Task: estimate the DFT (PBEsol) result for Na₃Cr₃GeO₈ (P2/m, monoclinic) (remark: doubtful).
Answer: electron effective mass 1.07 m_e

Q: What does DFT-LDA give for CdZnSSe (P3m1) (on the lattice of MgZnSSe)?
A: The electron effective mass is 0.11 m_e.

Task: estimate the DFT-LDA result for GeZrO₃ (I4/m, tetragonal).
Answer: electron effective mass 0.45 m_e

Q: What does GLLB-SC give for InGa₅N₆ (indium gallium nitride) (Cm, monoclinic)?
A: The electron effective mass is 0.15 m_e.

Task: estimate the PBE+D3(BJ) result for MgCd₂SnO₄ (magnesium cadmium tin oxide) (Amm2, orthorhombic) (uniaxial strain ∥ [010]: +1%).
Answer: electron effective mass 0.36 m_e

Q: What does SCAN give for SrPbZrTiO₆ (Pmm2, orthorhombic) (remark: doubtful)?
A: The electron effective mass is 0.88 m_e.

Task: estimate the optB88-vdW result for GeBi₂Sb₂Te₇ (P3m1, trigonal).
Answer: electron effective mass 0.13 m_e

Q: What does PBE+D3(BJ) give for lithium formate monohydrate (LiCH₃O₃) ((001) in-plane biaxial strain of -1%) (remark: doubtful)?
A: The electron effective mass is 2.94 m_e.

Q: What does DFT (PBEsol) give for Hf₂N₂S (P6₃/mmc, hexagonal) ((0001) plane strained biaxially by -4.5%, remaining dimensions unchanged)?
A: The electron effective mass is 0.39 m_e.

Q: What does DFT (PBE) give for SnGe6SeTe6 (Cm)?
A: The electron effective mass is 0.30 m_e.

Task: estimate the mBJ result for TiSi₂GeO₈ (P1̄, triclinic) (remark: doubtful).
Answer: electron effective mass 3.17 m_e

Q: What does WC give for cubic GeTiO₃?
A: The electron effective mass is 0.27 m_e.

Task: estimate the r2SCAN meta-GGA result for AlInPAs (R3m, rhombohedral) ((112̄0) plane strained biaxially by +1.6%, remaining dimensions unchanged).
Answer: electron effective mass 0.09 m_e

Q: What does r2SCAN meta-GGA give for Cu₂Se (copper(I) selenide) (Pn3̄m, cubic)?
A: The electron effective mass is 0.35 m_e.

Q: What does rev-vdW-DF2 give for Mo4S2SeTe5 (Pm) (remark: doubtful)?
A: The electron effective mass is 0.60 m_e.

Task: estimate the DFT (PBE) result for C5Si (P3m1) (+1.5% biaxial strain in the (0001) plane).
Answer: electron effective mass 0.43 m_e

Task: estimate the revPBE result for rock salt strontium selenide (uniaxial strain ∥ [001]: -2.4%) (remark: doubtful).
Answer: electron effective mass 0.39 m_e

Task: estimate the DFT (PBEsol) result for InScO3 (P3m1).
Answer: electron effective mass 0.34 m_e

Q: What does RPBE give for YLuAl₂O₆ (yttrium lutetium aluminum oxide) (P3̄m1, trigonal) ((101̄0) in-plane biaxial strain of +1.6%)?
A: The electron effective mass is 0.39 m_e.

Task: estimate the PW91 result for Li₂TaAsO₆ (R3, rhombohedral).
Answer: electron effective mass 0.72 m_e

Task: estimate the r2SCAN meta-GGA result for LiCuIn₂S₄ (lithium copper indium sulfide) (I4̄, tetragonal).
Answer: electron effective mass 0.19 m_e

Q: What does r2SCAN meta-GGA give for GeSiO₄ (P6̄m2, hexagonal)?
A: The electron effective mass is 0.54 m_e.

Q: What does DFT (PBE) give for KLaHf₂O₆ (potassium lanthanum hafnium oxide) (Amm2, orthorhombic) (remark: doubtful)?
A: The electron effective mass is 0.79 m_e.

Task: estimate the r²SCAN+rVV10 result for Ge₂BiSbTe₅ (R3m, rhombohedral) (remark: doubtful: the gap is so narrow that the bands may be inverted).
Answer: electron effective mass 0.31 m_e